Calculated properties

## HfO2 on GaN(0001), Ga atom (bonded to 4 N at 1.94 to 1.98 Å; 2.0 Å from the defect's centre; 1.6 Å into the GaN from the interface at the N face (000-1) of GaN) at an N dangling bond (backed by three Ga) (charge 0; spin moment 1 μB; 1.2 Å into the GaN from the interface at the N face (000-1) of GaN) in a stack
HSE results
remark: one small model of the interface
IAO partial charge on Ga in the ground state: 0.78 e

## (1-100) GaN capped with SiO2, Ga atom (bonded to 1 O at 1.79 Å and 3 N at 1.92 to 1.95 Å; 1.9 Å from the defect's centre; 0.8 Å into the GaN from the interface) at an N dangling bond (backed by three Ga) (charge 0; spin moment 1 μB; 1.0 Å into the GaN from the interface) in a stack
HSE results
remark: one small model of the interface
IAO partial charge on Ga in the ground state: 0.97 e